| Formula | Space group | Case | Functional | Remark | Result |
|---|---|---|---|---|---|
| Sc2O3 | Ia-3 | Zn migration by the interstitial mechanism, bixbyite, charge +2 | DFT-HSE06 | - | barrier to long-range migration in three dimensions 0.78 eV |
| HfO2 | - | Ar migration by the interstitial mechanism, polar orthorhombic, charge 0 | RPA+ on HSE06's orbitals | r2SCAN's value in the smaller cell, where this and the later corrections are taken, differs from the larger cell's by 0.24 eV; this method missed its lab check | migration barrier along [1 0 0] 1.64 eV |
| SiGe | F-43m | N migration by the interstitial mechanism, ordered zinc-blende, charge -1 | DFT-HSE06 | - | barrier to long-range migration in three dimensions 1.21 eV |
| 3C-CSi | - | germanium diffusing interstitially, q = +4 | DFT-r2SCAN | this method missed its lab check | E_mig for diffusion in three dimensions 4.03 eV |
| corundum Al2O3 | - | tungsten diffusing interstitially, q = +2, unpaired electrons: 2 | DFT-HSE06 | 1 of the search's elastic bands or relaxations gave no result, which could hide a lower path; this method missed its lab check | migration barrier along [0 0 1] 3.86 eV |
| β-Ga2O3 | - | fluorine diffusing interstitially, q = +1 | DFT-r2SCAN | The lowest form's or the saddle's largest moves, in the smaller cell and then in HSE06, add up to over 0.8 Å, so HSE06's value is less sure; At the highest saddle the closed shell isn't the lowest electronic state | migration barrier along [0 1 0] 1.40 eV; upper-bound migration energy Em parallel to the (2 0 -1) plane 2.47 eV; upper bound for the barrier height of long-range 3-D migration 2.57 eV |
| zinc blende AsGa | - | palladium diffusing interstitially, q = 0 | RPA+ on r²SCAN's orbitals | - | E_mig for diffusion in three dimensions 0.08 eV |
| hexagonal La2O3 | - | diffusion of the S_O-Vac_O complex, q = +2 | DFT-r2SCAN | - | 2D migration barrier in the (0 0 1) plane 1.52 eV; upper bound for the barrier height of long-range 3-D migration 2.19 eV |
| MgO | Fm-3m | C migration by the vacancy mechanism, rock-salt, on O's site, paired with a vacancy of O, charge -2 | DFT-HSE06 | - | barrier to long-range migration in three dimensions 4.68 eV; highest transition-state energy among solute hops 4.68 eV |
| zinc blende InP | - | titanium diffusing interstitially, q = +2, unpaired electrons: 2 | DFT-HSE06 | - | E_mig for diffusion in three dimensions 1.11 eV |
| anatase O2Ti | - | zirconium diffusing interstitially, q = +4 | DFT-HSE06 | - | barrier to long-range migration in three dimensions 2.12 eV |
| SrTiO3 | I4/mcm | Cu migration by the interstitial mechanism, tetragonal, charge +2, unpaired electrons: 1 | DFT-r2SCAN | - | barrier to long-range migration in three dimensions 1.81 eV |
| zinc blende BN | - | arsenic diffusing interstitially, q = +5 | DFT-HSE06 | In r2SCAN a form with the displaced host atom further from the guest, or the host further rearranged, lies up to 1.0 eV below the lowest compact form; this method missed its lab check | E_mig for diffusion in three dimensions 7.41 eV |
| fluorite-type CaF2 | - | diffusion of the O_F-Vac_F complex, q = 0 | RPA+ on r²SCAN's orbitals | this method missed its lab check | E_mig for diffusion in three dimensions 1.01 eV |
| zinc blende AsB | - | gold diffusing interstitially, q = -1 | DFT-HSE06 | - | 2D migration barrier in the (1 1 -1) plane 1.78 eV |
| wurtzite GaN | - | lithium diffusing interstitially, q = +1 | CCSD(T) embedded in RPA+ | this method missed its lab check | migration barrier along [0 0 1] 1.21 eV |
| α-quartz GeO2 | - | chromium diffusing interstitially, q = +3, unpaired electrons: 3 | DFT-r2SCAN | - | migration barrier along [0 0 1] 0.70 eV; upper bound for the barrier height of long-range 3-D migration 1.59 eV |
| AlN | - | Ga migration by the interstitial mechanism, wurtzite, charge +1 | RPA+ on HSE06's orbitals | this method missed its lab check | migration energy barrier Em within the (0 0 1) plane 0.40 eV |
| ordered BaZr0.75Ti0.25O3 | I4mm, tetragonal | barium vacancy hopping, ion charge: 2, path: the easiest | HSE06 on a learned potential's paths | - | activation energy for migration 3.67 eV |
| beta-OPb | - | lead vacancy hopping, ion charge: 2, path: the easiest | r²SCAN+rVV10 on a learned potential's paths | - | activation energy for migration 0.46 eV |
| Ca3WO6 | P21/c | Ca migration by the vacancy mechanism, charge: 2, path: the easiest | r²SCAN on a learned potential's paths | - | activation energy for migration 0.93 eV |
| ZnTe | - | H migration by the interstitial mechanism, zinc-blende, charge -1 | RPA+ on HSE06's orbitals | this method missed its lab check | E_mig for diffusion in three dimensions 1.02 eV |
| ordered Hf0.75Ti0.25N | Pm-3m, cubic | nitrogen vacancy hopping, path: the easiest | r²SCAN on a learned potential's paths | - | activation energy for migration 2.78 eV |
| ZrO2 | - | N migration by the vacancy mechanism, monoclinic, on O's site, paired with a vacancy of O, charge -1 | DFT-HSE06 | this method missed its lab check | migration barrier along [0 1 0] 2.94 eV |